Calculated properties

[PBE] CoNiCu2 [Pmm2], +1% uniaxial strain along [001]: cell volume per atom = 11.5 A^3/atom
[PBEsol] ScInSe₂Te, 2D sheet (remark: doubtful): conduction band minimum below the vacuum level = 4.72 eV
[PBEsol] GeSi15 [Amm2], +1.5% biaxial strain in the (010) plane: theoretical direct band gap = 0.393 eV
[PBEsol] HfSi₃O₈ [R3m], in the unit cell of GeSi₃O₈ (remark: doubtful): theoretical direct band gap = 4.662 eV
[PBE] Ni21In2P6 [Fm-3m]: cell volume per atom = 11.8 A^3/atom
[PBE] SnSi5C6 [Cm]: min. C–1NN distance = 1.837 angstrom, largest C–ligand distance in the first coordination shell = 2.150 angstrom
[PBEsol] NaBaBi [P6̄2m], (0001) biaxial strain, ε_∥ = +2.25%, ε_⊥ = 0: strain energy = 5.787 meV atom⁻¹, average in-plane stress (tensile positive) = 1.171 GPa
[MACE-MPA-0+D3(BJ) (machine-learned potential)] InGa5As6 [P3m1], -3% uniaxial strain along [0001] (remark: without LO-TO splitting): top zone-centre optical mode = 268 1/cm
[PBEsol] ordered In₀.₅Al₀.₅P [Cm] (remark: doubtful): m_e* = 0.34 m_e
[HSEsol] ZrSn₂PtTe₈ [C2/m]: theoretical E_gap = 0.00 eV
[PBE] La₅CoGe₃ [P6₃/mcm]: formation enthalpy = -0.58 eV per atom
[PBEsol] GeBi₂Te₄, 2D sheet: conduction band minimum below the vacuum level = 4.22 eV